First-principles data

At the r²SCAN level, BaSrGe2Se4 in P2/m shows an energy of formation of -1.14 eV/atom.
At the SevenNet-l3i5 (machine-learned potential) level, Nb3Co2PtSi3 in P3m1, no. 156 (remark: without LO-TO splitting) shows a top optical phonon of 345 cm-1.